Calculated properties

| compound | symmetry | case | experiment | functional | remark | result |
|---|---|---|---|---|---|---|
| RuCoNi2Si8 | Cmmm | +0.75% biaxial strain in the (001) plane | - | r2SCAN | - | density of states within about 0.4 eV of the Fermi level 0.239 states/eV per atom; energy relative to the unstrained cell 1.290 meV/atom; mean in-plane stress, positive in tension 2.284 GPa |
| tetragonal Ag2S | #96 | - | - | PBEsol | - | density of states within about 0.4 eV of the Fermi level 0.173 states/eV per atom; highest zone-centre vibration of the computed cell 279.6 cm⁻¹ |
| Mg10GeBi | C2 | - | - | PBE | - | density of states within about 0.4 eV of the Fermi level 0.441 states/eV per atom |
| orthorhombic Ti3NbCo12 | #65 | -0.75% biaxial strain parallel to (010) | - | PBEsol | - | density of states within about 0.4 eV of the Fermi level 1.244 states/eV per atom; energy relative to the unstrained cell 2.123 meV/atom; mean in-plane stress, positive in tension -3.818 GPa |
| Ru2PtNi2Si10 | R3m | - | - | vdW-DF-C09 | - | density of states within about 0.4 eV of the Fermi level 0.321 states/eV per atom |
| tetragonal Ba2Ti2Fe2As4O | #139 | +1.2% biaxial strain parallel to (001) | - | rev-vdW-DF2 | doubtful | density of states within about 0.4 eV of the Fermi level 0.692 states/eV per atom |
| ZrMn6Al3As3 | P-6m2 | - | - | PBE | - | density of states within about 0.4 eV of the Fermi level 0.651 states/eV per atom; spin polarisation near the Fermi level 15.48 %; largest spin moment on one atom 1.937 μB |
| cubic CsRbW4N12 | #216 | in the CsRbW4O12 lattice | - | PBEsol | - | density of states within about 0.4 eV of the Fermi level 0.775 states/eV per atom |
| tetragonal LiMg14MnO16 | #123 | - | - | PBE | - | density of states within about 0.4 eV of the Fermi level 0.053 states/eV per atom; spin polarisation near the Fermi level 99.67 %; largest spin moment on one atom 3.925 μB |
| hexagonal Hf5GaSn3 | #193 | - | - | WC | - | density of states within about 0.4 eV of the Fermi level 0.552 states/eV per atom |
| MnP-type FeAs | Pnma | - | ordered moment = 0.51 μB (MnP type, for Fe, double helix) | PBEsol | - | density of states within about 0.4 eV of the Fermi level 0.623 states/eV per atom; largest spin moment on one atom 0.908 μB |
| monoclinic Ti4Nb4C5 | #8 | +3.6% biaxial strain parallel to (001) | - | PBE | - | density of states within about 0.4 eV of the Fermi level 0.487 states/eV per atom; energy relative to the unstrained cell 34.33 meV/atom; mean in-plane stress, positive in tension 11.38 GPa |